First-principles data

Task: estimate the PET-MAD-S 1.6 (machine-learned potential) result for AuSbAsBr (space group R3m, no. 160).
Answer: mean atomic volume 26.7 A^3/atom

Q: What does DFT (PBEsol) give for Na₂ZnHfO₄ (space group C2/m, no. 12) (remark: doubtful)?
A: The directionally averaged hole effective mass (harmonic mean) is 1.265 m_e.

Q: What does WC give for MgCdZnO₃ (space group P3m1, no. 156)?
A: The electron effective mass m* is 0.19 m_e.

Q: What does HSE06 hybrid DFT give for KRb₃Ni₂O₄ (space group Amm2, no. 38) (+2.4% biaxial strain in the (001) plane)?
A: The computed band gap is 3.89 eV.

Q: What does DFT-LDA give for Au₅Ag₂ (space group R3̄m, no. 166) (+1.5% biaxial strain in the (0001) plane)?
A: The near-Fermi-level density of states (DOS, window half-width ≈ 0.2 eV) is 0.294 states/eV per atom.

Q: What does DFT-LDA give for Sn2GeSi (space group R3m) (-3% uniaxial strain along [0001], other dimensions held)?
A: The average nearest-neighbor distance is 2.529 Å, the shortest bond length from Ge to its first coordination sphere is 2.506 Å and the longest Ge bond length in the first coordination shell is 2.578 Å.

Q: What does PET-OMAD-S (machine-learned potential) give for HfGeN₂ (space group P4/mmm, no. 123)?
A: The ΔEf is -0.72 eV/atom.

Task: estimate the DFT (PBEsol) result for CsCl-type ZrRu (-2.4% biaxial strain in the (001) plane).
Answer: computed band gap 0.00 eV

Q: What does DFT (PBE) give for Ti2GaSi (space group P63/mmc)?
A: The near-Fermi-level density of states (DOS, window half-width ≈ 0.2 eV) is 0.593 states/eV per atom.

Task: estimate the DFT (PBE) result for ZnLiAl (space group P4mm).
Answer: ΔEf -0.01 eV/atom

Task: estimate the DFT-LDA result for MnNiAg2 (space group P4/mmm).
Answer: wavenumber of the lowest-lying optical phonon at the Brillouin zone centre (negative if imaginary) 124.8 1/cm

In the lab, TiSi (Pnma) shows a band gap of 0 eV (metallic, no gap).
Task: estimate the DFT (PBEsol) result for TiSi (titanium monosilicide) (space group Pm3̄m, no. 221).
Answer: computed band gap 0.00 eV

Q: What does r2SCAN meta-GGA give for Zn₂SSe (space group Cm, no. 8)?
A: The length of lattice vector a is 14.48 Å, the lattice constant b is 3.904 Å, the lattice parameter c is 9.317 Å, the density is 4.752 g/cc, the average nearest-neighbor distance is 2.372 Å and the interaxial angle β in the conventional cell is 105.7 °.

Q: What does BLYP give for PdNiGe (space group P4/nmm, no. 129)?
A: The near-Fermi-level density of states (DOS, window half-width ≈ 0.2 eV) is 0.168 states/eV per atom.

Task: estimate the DFT (PBEsol) result for Pb₃ZrNb₂O₉ (space group Pm, no. 6) (on the lattice of Pb3ZrTi2O9).
Answer: near-Fermi-level density of states (DOS, window half-width ≈ 0.4 eV) 0.298 states/eV per atom

Q: What does DFT (PBEsol) give for YScSi2O7 (space group C2)?
A: The mean atomic volume is 12.1 A^3/atom.

Q: What does PET-OMat-S (machine-learned potential) give for ScInAl2N4 (space group P4/mmm)?
A: The ΔEf is -0.83 eV/atom.

Task: estimate the r2SCAN meta-GGA result for CaNi₂Cr₂O₈ (space group P1, no. 1).
Answer: magnetization M 0.46 μB per atom

Task: estimate the DFT (PBEsol) result for Ni₃AgAl₄ (space group Cmmm, no. 65).
Answer: longest Ni bond length in the first coordination shell 3.113 Å

Q: What does MACE-MPA-0 (machine-learned potential) give for Sn2Ge3Te5 (space group C2/m)?
A: The mean atomic volume is 29.2 A^3/atom.

Task: estimate the DFT (PBEsol) result for Re₃MoO₁₂ (space group P4/mmm, no. 123) (remark: doubtful).
Answer: near-Fermi-level density of states (DOS, window half-width ≈ 0.4 eV) 0.205 states/eV per atom

Q: What does GFN1-xTB (tight binding) give for SnSi₂Ge₃ (space group P3m1, no. 156) (-1.5% uniaxial strain along [1-100])?
A: The ΔE vs. the undeformed cell is 1.378 meV per atom and the uniaxial tensile stress (negative in compression) is -1.063 GPa.

In the lab, CaSe (Fm-3m) shows a static permittivity of 7.8.
Task: estimate the DFT (PBE) result for rock-salt CaSe (space group Fm-3m).
Answer: static εr 12.5

Task: estimate the PET-OMAD-S (machine-learned potential) result for InBi (indium bismuthide) (space group Pmmn, no. 59) (-2% biaxial strain in the (001) plane).
Answer: wavenumber of the lowest-lying optical phonon at the Brillouin zone centre (negative if imaginary) 16.39 1/cm

Q: What does DFT-LDA give for SnGe (space group F-43m) (at 4 GPa)?
A: The mean atomic volume is 25.6 A^3/atom.

Task: estimate the DFT-LDA result for a 2D form of Zr₂Se₃S₃ (+1% biaxial strain in its plane).
Answer: computed band gap 0.48 eV

Q: What does DFT (PBE) give for TiSiC₂ (space group P6₃mc, no. 186)?
A: The B0 is 180 GPa.

Q: What does MS2 give for Ti₅NbC₃N₃ (space group Cm, no. 8)?
A: The near-Fermi-level density of states (DOS, window half-width ≈ 0.4 eV) is 0.317 states/eV per atom.

Task: estimate the optB88-vdW result for TaMoS₂Se₂ (space group P3m1, no. 156) (+1.5% biaxial strain in the (0001) plane) (remark: doubtful: the average over energy may be far from the value at the Fermi level itself, and can even change the other way).
Answer: near-Fermi-level density of states (DOS, window half-width ≈ 0.4 eV) 0.363 states/eV per atom

Task: estimate the PET-MAD-S 1.6 (machine-learned potential) result for Au2SnS3 (space group Imm2).
Answer: mean atomic volume 23.7 A^3/atom

Q: What does DFT (PBE) give for Bi₅Sb₃S₁₂ (space group Pm, no. 6)?
A: The directionally averaged hole effective mass (harmonic mean) is 2.779 m_e.

Task: estimate the DFT (PBE) result for WTi₂CrN₄ (space group P3̄m1, no. 164) (on the lattice of WMo2CrN4).
Answer: magnetization M 0.25 μB per atom